Simulation summary

At the HSE06 hybrid DFT level, Y2CrO6 in Pnma shows a computed minimum direct band gap of 3.32 eV.